Simulation summary

Q: What does SevenNet-0 (machine-learned potential) give for Al3CuCo (#156)?
A: The ΔE_f is -0.4 eV/atom.

Task: estimate the MACE-MPA-0 (machine-learned potential) result for L12 Ir3Hf.
Answer: ΔE_f -0.8 eV/atom

Task: estimate the MACE-MPA-0 (machine-learned potential) result for TaTiSi2 (#123).
Answer: ΔE_f -0.3 eV/atom

Task: estimate the PET-MAD-S 1.6 (machine-learned potential) result for YGaN2 (P-4m2).
Answer: ΔE_f -1.0 eV/atom

Task: estimate the SevenNet-l3i5 (machine-learned potential) result for TiSiO4 (#65).
Answer: ΔE_f -2.8 eV/atom

Task: estimate the DFT-r2SCAN result for SnGe4C (I-4m2).
Answer: ΔE_f 0.5 eV/atom

Q: What does PET-OMat-S (machine-learned potential) give for shandite-type Sn2Ni3S2 (#166)?
A: The ΔE_f is -0.4 eV/atom.

Q: What does DFT-PBEsol give for L10 CuNi?
A: The ΔE_f is 0.0 eV/atom.

Q: What does rSCAN give for InAlO3 (R3m)?
A: The ΔE_f is -2.6 eV/atom.

Q: What does DFT-PBEsol give for Pb2NH (#166)?
A: The ΔE_f is 0.5 eV/atom.

Q: What does DFT-PBEsol give for Al3Sr2BaGe3H3 (#146)?
A: The ΔE_f is -0.6 eV/atom.

Q: What does PET-OMAD-S (machine-learned potential) give for ordered CdTe0.75S0.25 (#8)?
A: The ΔE_f is -0.4 eV/atom.

Q: What does DFT-r2SCAN give for SnGe4Si (#119)?
A: The ΔE_f is 0.1 eV/atom.

Q: What does revTPSS give for HfTiCN (#156)?
A: The ΔE_f is -1.3 eV/atom.

Q: What does DFT-PBEsol give for TiSiC2 (#160)?
A: The ΔE_f is 0.3 eV/atom.

Q: What does LAK give for NiRuNbSi2 (#119) (remark: doubtful: it includes the strain energy of another functional's geometry)?
A: The ΔE_f is -0.5 eV/atom.

Task: estimate the DFT-PBEsol result for GaB3P4 (#215).
Answer: ΔE_f -0.2 eV/atom

Task: estimate the PET-OMat-S (machine-learned potential) result for cubic perovskite CaCsBr3.
Answer: ΔE_f -2.1 eV/atom

Task: estimate the RPBE result for B2AlNP2 (#44) (remark: doubtful: it includes the strain energy of another functional's geometry).
Answer: ΔE_f -0.2 eV/atom

Task: estimate the PET-OMat-S (machine-learned potential) result for TaGeC2 (#160).
Answer: ΔE_f 0.3 eV/atom

Q: What does DFT-r2SCAN give for Cs4Cl3F (Pm-3m) (remark: doubtful: it includes the strain energy of another functional's geometry)?
A: The ΔE_f is -2.3 eV/atom.

Q: What does PET-OMAD-S (machine-learned potential) give for CdBeSSe (R3m)?
A: The ΔE_f is -0.7 eV/atom.

Q: What does AM05 give for In3Lu (#221) (remark: doubtful: it includes the strain energy of another functional's geometry)?
A: The ΔE_f is -0.4 eV/atom.

Task: estimate the r2SCAN+D3(BJ)-ATM result for antifluorite SnMg2.
Answer: ΔE_f -0.3 eV/atom
Experimentally, it has a formation enthalpy of -76.57 kJ/mol (antifluorite, 300 K).

Task: estimate the DFT-r2SCAN result for CuRuTa2 (#139).
Answer: ΔE_f -0.1 eV/atom

Task: estimate the DFT-r2SCAN result for TaHfC2 (#123) ((1,1) superlattice).
Answer: ΔE_f -1.0 eV/atom

Q: What does rev-vdW-DF2 give for w-BN (#186)?
A: The ΔE_f is -1.3 eV/atom.
Experimentally, it has a formation enthalpy of -262 kJ/mol (w-BN (wurtzitic), 298 K, derived from measured w-BN to h-BN transformation enthalpy, differential scanning calorimetry).

Task: estimate the PET-OMAD-S (machine-learned potential) result for HfZrSiN3 (I4mm).
Answer: ΔE_f -1.2 eV/atom

Task: estimate the PET-OMAD-S (machine-learned potential) result for MgGeN2 (#156).
Answer: ΔE_f -0.5 eV/atom

Q: What does DFT-PBE give for CdNi3N (#221) (remark: doubtful: it includes the strain energy of another functional's geometry)?
A: The ΔE_f is 0.0 eV/atom.

Task: estimate the DFT-r2SCAN result for PtRuHfSi2 (#119).
Answer: ΔE_f -0.8 eV/atom

Task: estimate the DFT-PBEsol result for AlBNSb (#160).
Answer: ΔE_f -0.2 eV/atom